amorphous gallium zinc oxide with an atomic Ga:Zn ratio of 2:1, O atom (bonded to 3 Ga and 1 Zn; 2.91 Å from the defect) at an O vacancy holding one H (charge +1; as H on metal; the missing O was bonded to 2 Ga and 1 Zn; nearest metals Ga at 1.7 Å, Zn at 2.0 Å, Ga at 2.5 Å, Zn at 2.9 Å and Ga at 3.1 Å) by r2SCAN (remark: not checked against measurements; a learned potential made the glass; includes a lasting rearrangement of the glass; without the cell's charged background, about 0.2 eV higher per unit of positive charge; with the core hole its sign may differ) => O 1s binding energy shift in the initial-state approximation, relative to the O mean in the pristine film 0.10 eV, ΔEB(O 1s, initial state) with respect to the same site in the defect-free cell -0.15 eV
hydroxylated MgO(111), bridging OH density 13.1/nm², band of the O-H stretch of OH bonded to three Mg (9 modes per cell) at the reacting site before the step O-H* + Hf(NMe2)4 → O-Hf(NMe2)3* + HNMe2, in-plane cell area of 0.9 nm² by rev-vdW-DF2 (remark: not checked against measurements) => IR intensity per cell with the field normal to the surface 13 km/mol